DFT (r2SCAN) gives KH4F5 (space group I4_1/a) a bulk modulus K of 14 GPa.
DFT (r2SCAN) predicts that the Ca-Mg-Zn compound Ca4MgZn5 (space group P4/mmm) has a bulk modulus K of 39 GPa.
DFT (r2SCAN) predicts that Sc6AsP2S3 (space group C2/m) has a bulk modulus K of 99 GPa.
DFT (r2SCAN) predicts that the Sr-In compound Sr3In11 (space group Immm) has a bulk modulus K of 40 GPa.
DFT (r2SCAN) gives the Sr-Ni-Rh-Ga compound SrNiRh2Ga4 (space group R-3m) a bulk modulus K of 91 GPa.
r²SCAN+rVV10 gives C16H10AgClN2O4 (space group Pc) a bulk modulus K of 16 GPa.
DFT (r2SCAN) predicts that the Lu-Pd-Al compound LuPdAl (space group P-62m) has a bulk modulus K of 111 GPa.
DFT (r2SCAN) gives ScGa(BO3)2 (space group R-3) a bulk modulus K of 194 GPa.